DFT results

We ran GLLB-SC on InAl₇As₇P (#8) (remark: doubtful) and found that its CBM effective mass is 0.34 m_e. When CCl3F3Ge (C2/m) (on the lattice of CCl3F3Si) is calculated with BEEF-vdW (remark: doubtful), the CBM effective mass is 2.36 m_e.